1T-vanadium disulfide, Sb$_{S}$, 1 in 18 / r2SCAN+D3(BJ) (remark: doubtful) / net magnetic moment of the simulation cell (spin only): 9.024 Bohr magnetons
thortveitite (scandium disilicate), Br$_{O}$ (site 3 of 3), 1 in 21 / r²SCAN / net magnetic moment of the simulation cell (spin only): 1 Bohr magnetons / maximum spin magnetic moment on a single atom: 0.272 Bohr magnetons
M'-YTaO4 (space group P2/c), In substituting for Ta, 1 in 4 / r2SCAN+D3(BJ)-ATM / net magnetic moment of the simulation cell (spin only): 2 Bohr magnetons / maximum spin magnetic moment on a single atom: 0.684 Bohr magnetons
Mg3Cd3Zn2O8 (space group Amm2), neutral Zn vacancy, 32-atom cell / GGA-PBEsol (remark: doubtful: the moment doesn't fit the electron count, so bands are partly filled on this k-mesh) / net magnetic moment of the simulation cell (spin only): 0.848 Bohr magnetons / maximum spin magnetic moment on a single atom: 0.135 Bohr magnetons
MnPdO4 (space group C2/m), neutral Pd-on-Mn antisite, 36-atom cell / r2SCAN+rVV10 (remark: not the ground state) / net magnetic moment of the simulation cell (spin only): 15 Bohr magnetons / maximum spin magnetic moment on a single atom: 2.702 Bohr magnetons
M-type lutetium tantalate, Pd$_{Lu}$, 1 in 4 / GGA-PBEsol / net magnetic moment of the simulation cell (spin only): 1 Bohr magnetons / maximum spin magnetic moment on a single atom: 0.497 Bohr magnetons
CaH$_{2}$F$_{4}$ (space group #70), Vac$_{F}^{0}$, 28-atom cell / GGA-PBEsol / net magnetic moment of the simulation cell (spin only): 0.999 Bohr magnetons
Ba2MnWO6 (space group I4/mmm), F substituting for O, 1 in 18 / r²SCAN (remark: not the ground state) / net magnetic moment of the simulation cell (spin only): 14 Bohr magnetons / maximum spin magnetic moment on a single atom: 4.297 Bohr magnetons
TiZr$_{2}$SiO$_{8}$ (space group #35), Nb$_{Ti}$, 1 in 4 / r2SCAN+D3(BJ)-ATM / net magnetic moment of the simulation cell (spin only): 1 Bohr magnetons / maximum spin magnetic moment on a single atom: 0.420 Bohr magnetons
SrPbTi2O6 (space group P-1), neutral Ti vacancy (site 1 of 2), 40-atom cell / GGA-PBEsol / net magnetic moment of the simulation cell (spin only): 2 Bohr magnetons / maximum spin magnetic moment on a single atom: 0.794 Bohr magnetons
ZnCd$_{5}$STe$_{5}$ (space group #156), Vac$_{Cd}^{0}$ (site 3 of 5), 36-atom cell / r²SCAN (remark: doubtful: the moment doesn't fit the electron count, so bands are partly filled on this k-mesh) / net magnetic moment of the simulation cell (spin only): 0.948 Bohr magnetons / maximum spin magnetic moment on a single atom: 0.162 Bohr magnetons
Cd5ZnS3Se3 (space group R3), Bi substituting for Se (site 3 of 3), 1 in 12 / r²SCAN / net magnetic moment of the simulation cell (spin only): 1 Bohr magnetons / maximum spin magnetic moment on a single atom: 0.277 Bohr magnetons